ordered Ga₃.₅Al₀.₅NSb₃ (space group R3m) | GGA-PBE | heat of formation 0.1 eV per atom
InGa3N3Sb (space group Pmm2), -0.8% uniaxial strain along [100] | GGA-PBE | lattice constant a 3.236 Å | unit-cell edge length b 7.887 Å | lattice constant c 5.031 Å | theoretical density 6.307 g/cm^3 | average nearest-neighbour interatomic distance 2.133 Å | smallest first-neighbour distance of antimony 2.746 Å
Ba2Mn2Sb3Bi (space group I4mm), +1.5% biaxial strain in the (001) plane | PET-OMat-S (machine-learned potential) | strain energy 1.950 meV atom⁻¹ | half-trace of the in-plane stress tensor (compression negative) 0.601 GPa
MnOsPtGa (space group F-43m) | PET-OMat-S (machine-learned potential) (remark: not the ground state) | longitudinal wave velocity of the polycrystalline aggregate 4.492 km/s | S-wave velocity of the polycrystalline material 2.203 km/s | Debye temperature ΘD from the average sound velocity 303.1 K